Ag2 Ge1 Te4 Zn1 (No. 121) by GGA-PBEsol → mean atomic volume 29.7 Å^3/atom